{"compound": "Be2ZnSe3 (0 1 0) surface", "space_group": "Cc", "system": "film 11.3 angstroms in thickness", "method": "PET-OMAD-S (machine-learned potential)", "surface energy [J/m²]": 0.50}
{"compound": "Co2NiAl (1 0 0) surface", "space_group": "I-4m2", "system": "film 7.3 angstroms in thickness", "method": "HSE06", "remark": "doubtful: it includes the strain energy of another functional's geometry", "surface energy [J/m²]": 1.74}
{"compound": "Ge2Sb2SeTe4", "space_group": "Cm", "system": "(010) surface, 5.9 Å film", "method": "r2SCAN+rVV10", "remark": "doubtful: it includes the strain energy of another functional's geometry", "surface energy [J/m²]": 0.21}
{"compound": "RbSmC2O6 (0 0 1) surface", "space_group": "C2/c", "system": "film 10.0 angstroms in thickness", "method": "PBEsol", "surface energy [J/m²]": 0.31}
{"compound": "Sc3AuIn2 (1 1 0) surface", "space_group": "P4/mmm", "system": "film 9.4 angstroms in thickness", "method": "vdW-DF3-opt1", "remark": "doubtful: it includes the strain energy of another functional's geometry", "surface energy [J/m²]": 1.23}
{"compound": "InP (1 1 0) surface", "system": "film 10.4 angstroms in thickness", "method": "HSE06", "surface energy [J/m²]": 0.69, "expt.": "surface energy = 0.86 J/m² ((110) face, fracture surface energy)"}
{"compound": "Sc2Ge (1 0 1) surface", "space_group": "P4/nmm", "system": "film 10.6 angstroms in thickness", "method": "HSE03", "remark": "doubtful: it includes the strain energy of another functional's geometry", "surface energy [J/m²]": 1.67}
{"compound": "LaAlGe2 (0 0 1) surface", "space_group": "Cmcm", "system": "film 11.8 angstroms in thickness", "method": "r²SCAN", "surface energy [J/m²]": 0.55}
{"compound": "Ti2VC3 (1 0 0) surface", "space_group": "I4/mmm", "system": "film 4.5 angstroms in thickness", "method": "HSE06", "remark": "doubtful: it includes the strain energy of another functional's geometry", "surface energy [J/m²]": 3.89}
{"compound": "Cd3SnSe4 (1 0 0) surface", "space_group": "I-42m", "system": "film 12.5 angstroms in thickness", "method": "r²SCAN", "surface energy [J/m²]": 0.53}
{"compound": "Mg4AlSn (1 0 1) surface", "space_group": "P4/mmm", "system": "film 11.6 angstroms in thickness", "method": "PBEsol", "surface energy [J/m²]": 0.60}
{"compound": "Sc2Fe3Si", "space_group": "P63/mmc", "system": "(10-10) surface, 4.2 Å film", "method": "r²SCAN", "surface energy [J/m²]": 1.86}